First-principles data

We ran DSH on C substituting for N (site 7 of 8) in InGaAl2N4 (P3m1) (1 in 24) (remark: doubtful: the run may have ended in a false, metastable or unconverged electronic or spin state) and found that its calculated widest gap near the Fermi level is 0.974 eV, its net spin moment of the cell is 0.000 μB and its largest spin moment on one atom is 0.000 μB.

We ran optB88-vdW on a two-dimensional crystal of TaHfSe₂Te₂ (C2/m) (1 layer) (remark: doubtful: it includes the strain energy of another functional's geometry) and found that its formation energy is -0.72 eV/atom.

We ran DFT-LDA on a slab model of the (112̄0) surface of Ba-Au-Ga compound BaAuGa₂ (about 9 Å thick (on the ordered crystal's own axes), with Al for the outermost Ga) and found that its work function is 3.08 eV.

We ran r2SCAN+SOC on La₃As₂S (P3̄m1) (remark: doubtful: it includes the strain energy of another functional's geometry) and found that its formation energy is -2.08 eV/atom.

When a (110)-oriented surface of Ru-Ir-Ni-Al compound RuIr₂NiAl₄ (P4mm) (8.4 Å film) is calculated with r2SCAN meta-GGA, the work function is 4.94 eV.

We ran r2SCAN meta-GGA on the Ni-Cu-Al compound Ni₄CuAl₃ (P4/mmm) and found that its volume is 11.5 Å³/atom.

When a neutral platinum monovacancy (site 1 of 5) in V-Pt-Zn compound VPt₁₄Zn (P4/mmm) (32-atom cell) is calculated with r2SCAN meta-GGA, the density of states within about 0.4 eV of the Fermi level is 1.013 states/eV per atom.

We ran MVS on a (100)-oriented surface of Ca-Mg-Zn-Al compound CaMgZn₂Al (I4̄m2) (12.6 Å film) and found that its work function is 3.64 eV.

We ran r2SCAN+rVV10 on a gallium atom occupying a chromium lattice site in magnesium chromium oxide MgCrO₃ (R3̄) (1 in 8) and found that its density of states within about 0.4 eV of the Fermi level is 0.254 states/eV per atom, its spin polarisation near the Fermi level is 100 %, its net spin moment of the cell is 13 μB and its largest spin moment on one atom is 1.718 μB.

When a two-dimensional crystal of gadolinium telluride GdTe₃ is calculated with HSE06 hybrid DFT, the density of states within about 0.4 eV of the Fermi level is 0.180 states/eV per atom and the largest spin moment on one atom is 7.091 μB.

When a neutral fluorine interstitial defect in InNaGe₂O₆ (C2/c) (40-atom cell) is calculated with HSE06 hybrid DFT, the largest shift of a host atom is 0.938 Å.

We ran r2SCAN meta-GGA on a (100)-oriented surface of AlIn₂NP₂ (Imm2) (9.4 Å film) and found that its ionization energy is 5.22 eV.

When a (010)-oriented surface of silver zinc fluoride Ag₂ZnF₅ (Cmcm) (10.8 Å film) is calculated with r2SCAN meta-GGA, the mean distance to the nearest neighbour is 2.052 Å, the distance between the film's outermost nuclei is 9.189 Å and the shortest distance between two atoms is 1.900 Å.

We ran PET-MAD-S 1.6 (machine-learned potential) on the Sr-Mg-Pt-Zn compound SrMgPt₂Zn (I4̄m2) and found that its lowest optical phonon at the zone centre (negative if imaginary) is 86.49 cm⁻¹.

When the (11-20) surface of RbBiF6 (R-3) (3.9 Å film) is calculated with r2SCAN+SOC, the calculated smallest direct gap is 4.289 eV.

When a neutral arsenic-on-selenium antisite defect (site 3 of 4) in Tl₂AgAsSe₄ (P1) (32-atom cell, from the pure elements) is calculated with MS1 (remark: doubtful: it includes the strain energy of another functional's geometry), the formation energy is 0.99 eV.